At the LDA level, Ti3NbAl4 (C2, No. 5) shows a calculated band gap E_g of 0.0 eV.